Simulation summary

Q: What does DFT (r2SCAN) give for one impact of a neutral 8 eV He atom on bare (100) face of W (incident along the normal, on a line that passes 0.70 Å from W at the top and 1.57 Å from W 1.5 Å below the top, slab at 0 K, at the moment of the greatest force on the projectile) (remark: not checked against measurements; one trajectory, not a mean)?
A: The P.E. w.r.t. the resting slab and a non-interacting projectile is 5.99 eV.

Q: What does PBEsol on r2SCAN geometries give for one impact of a neutral 6.8 eV Xe atom on bare (111) face of Pt (incidence angle 45° from the surface normal, impact parameters 0.97 and 1.34 Å to two top-layer Pt atoms, slab at 0 K, at peak force on the projectile) (remark: not checked against measurements; one trajectory, not a mean)?
A: The P.E. w.r.t. the resting slab and a non-interacting projectile is 2.23 eV.

Task: estimate the DFT (r2SCAN) result for one impact of a neutral 48 eV Ar atom on (0001) surface of graphite (incident along the normal, on a line that passes 0.70 Å from C at the top and 0.72 Å from C at the top, slab at 0 K, at the moment of the greatest force on the projectile) (remark: not checked against measurements; one trajectory, not a mean).
Answer: P.E. w.r.t. the resting slab and a non-interacting projectile 21.10 eV